Within PET-OMat-S (machine-learned potential), ordered AlP0.5As0.5 (Cm, #8) (biaxially strained by -1.6% in the (001) plane) is found to have a strain energy of 5.940 meV per atom and a mean in-plane stress σ_∥ (positive = tensile) of -2.774 GPa.
C36 NbCo2 (P6_3/mmc, #194) (+2.4% uniaxial strain parallel to [1-100]) was studied in MACE-MPA-0 (machine-learned potential), where its strain energy equals 4.323 meV per atom and its uniaxial stress σ (positive in tension) equals 4.525 GPa.